A surface Ir atom (bonded to 9 Ir, and to Ti of the adsorbate; 0.1 Å above the adsorbate-free surface's top heavy atom; one of 3 alike) beside the adsorbed product of the step TiCl3* → TiCl2* + Cl* (earlier: TiCl4 dissociates at its bond to Cl) on clean Ir(111) (coverage 0.98 per nm²) was studied in RPBE ΔSCF on r2SCAN+rVV10 geometries (remark: its lab check passed, but had no case like this; the product may have lower forms), where its Ir 4f7/2 core-electron binding energy (CEBE) from EF on a scale anchored to one measured line equals 60.49 eV and its iridium 4f7/2 core-electron binding energy shift (ΔCEBE) from the same level in the substrate equals -0.32 eV.